{"compound": "ZrGeO4 (zirconium germanate)", "space_group": "No. 119", "method": "MACE-MPA-0+D3(BJ) (machine-learned potential)", "lowest optical phonon at the zone centre (negative if imaginary) [cm⁻¹]": 136.9}
{"compound": "Ga2NSb", "space_group": "No. 156", "method": "PBE", "lowest optical phonon at the zone centre (negative if imaginary) [cm⁻¹]": 49.06}
{"compound": "zinc-blende aluminum phosphide", "system": "+3.6% [110] uniaxial strain", "method": "r2SCAN", "lowest optical phonon at the zone centre (negative if imaginary) [cm⁻¹]": 422.5}
{"compound": "Au2AgN", "space_group": "No. 123", "system": "+1% equibiaxial strain in (001), other strain components zero", "method": "PBE", "lowest optical phonon at the zone centre (negative if imaginary) [cm⁻¹]": -27.61}
{"compound": "MoAg", "space_group": "Cmmm", "method": "PBEsol", "lowest optical phonon at the zone centre (negative if imaginary) [cm⁻¹]": 127.7}
{"compound": "LiBPbO4", "space_group": "No. 82", "method": "PBEsol", "lowest optical phonon at the zone centre (negative if imaginary) [cm⁻¹]": 160.7, "mean electronic relative permittivity": 4.621, "long-wavelength refractive index (mean over directions)": 2.150, "birefringence (extraordinary less ordinary index)": 0.107}
{"compound": "tetragonal perovskite barium titanate", "method": "PBEsol", "lowest optical phonon at the zone centre (negative if imaginary) [cm⁻¹]": -118.4, "mean electronic relative permittivity": 6.205, "long-wavelength refractive index (mean over directions)": 2.491, "birefringence (extraordinary less ordinary index)": -0.156, "measured": "electronic permittivity = 5.76 (square of refractive index), refractive index = 2.4 (average index), size of the birefringence = 0.07 (single crystal)"}
{"compound": "antifluorite lithium oxide", "system": "biaxially strained by -2% in the (111) plane", "method": "PBE+D3(BJ)", "lowest optical phonon at the zone centre (negative if imaginary) [cm⁻¹]": 474.1}
{"compound": "Ge2Si", "space_group": "No. 225", "system": "same cell size and shape as Pt2Si", "method": "PBEsol", "lowest optical phonon at the zone centre (negative if imaginary) [cm⁻¹]": 216.1}
{"compound": "TaHf", "space_group": "No. 123", "system": "same cell size and shape as NbTa", "method": "MACE-MPA-0 (machine-learned potential)", "lowest optical phonon at the zone centre (negative if imaginary) [cm⁻¹]": 103.2}
{"compound": "AlGaAsSb", "space_group": "No. 160", "method": "SevenNet-l3i5 (machine-learned potential)", "lowest optical phonon at the zone centre (negative if imaginary) [cm⁻¹]": 57.82}
{"compound": "Ba2ZnSeO6", "space_group": "Fm-3m", "system": "on the lattice of Ba2ZnTeO6", "method": "MACE-MPA-0 (machine-learned potential)", "lowest optical phonon at the zone centre (negative if imaginary) [cm⁻¹]": -33.11}
{"compound": "Sr2HfPbO6", "space_group": "Amm2", "method": "MACE-MPA-0 (machine-learned potential)", "lowest optical phonon at the zone centre (negative if imaginary) [cm⁻¹]": 30.42}
{"compound": "ordered HgS0.5Se0.5", "space_group": "No. 156", "method": "Stillinger-Weber (force field)", "lowest optical phonon at the zone centre (negative if imaginary) [cm⁻¹]": 49.95}
{"compound": "WTa3C4", "space_group": "No. 221", "method": "MACE-MPA-0 (machine-learned potential)", "lowest optical phonon at the zone centre (negative if imaginary) [cm⁻¹]": 41.85}
{"compound": "ordered Cd0.2Mg0.8O", "space_group": "No. 119", "system": "-2.4% equibiaxial strain in (001), other strain components zero", "method": "PBEsol", "lowest optical phonon at the zone centre (negative if imaginary) [cm⁻¹]": 68.80, "mean electronic relative permittivity": 3.507, "long-wavelength refractive index (mean over directions)": 1.873}